Formula	Symmetry	Functional	Result
LaRhPdIn2	P4/nmm, No. 129	r2SCAN meta-GGA	Fermi-level DOS projected onto La 5d orbitals (per eV per La atom) 0.85; Fermi-level DOS projected onto La 4f orbitals (per eV per La atom) 0.086; Fermi-level DOS projected onto Pd 4d orbitals (per eV per Pd atom) 0.20; Fermi-level DOS projected onto Rh 4d orbitals (per eV per Rh atom) 0.34; Fermi-level DOS projected onto In 5s orbitals (per eV per In atom) 0.046; Fermi-level DOS projected onto In 5p orbitals (per eV per In atom) 0.55
Ca2Au5Si2	P4/mmm, No. 123	r2SCAN meta-GGA	Fermi-level DOS projected onto Ca 3d orbitals (per eV per Ca atom) 0.26; Fermi-level DOS projected onto Au 5d orbitals (per eV per Au atom) 0.076; Fermi-level DOS projected onto Si 3p orbitals (per eV per Si atom) 0.25
Sr2Pd6SiP	R-3m, No. 166	r2SCAN meta-GGA	Fermi-level DOS projected onto Sr 4d orbitals (per eV per Sr atom) 0.29; Fermi-level DOS projected onto Pd 4d orbitals (per eV per Pd atom) 0.27; Fermi-level DOS projected onto Si 3p orbitals (per eV per Si atom) 0.88; Fermi-level DOS projected onto P 3p orbitals (per eV per P atom) 0.23
Sr4LaMg5	P4/mmm, No. 123	r2SCAN meta-GGA	Fermi-level DOS projected onto Sr 4d orbitals (per eV per Sr atom) 0.98; Fermi-level DOS projected onto La 5d orbitals (per eV per La atom) 1.21; Fermi-level DOS projected onto La 4f orbitals (per eV per La atom) 0.14